Simulation summary

PBEsol gives the antipolar Pbca phase of Hf0.5Zr0.5O2 with Al substituted on 12.5% of the cation sites and 3.12% of the O sites vacant for charge compensation (clamped to the polar phase's (001) plane at -2% biaxial strain, in its own lowest orientation, one quasi-random Hf14Zr14Al4O62 cell) (remark: not checked against measurements) a shortest edge of the pseudocubic cell of 4.895 Å, a middle edge of the pseudocubic cell of 5.113 Å and a longest edge of the pseudocubic cell of 5.180 Å.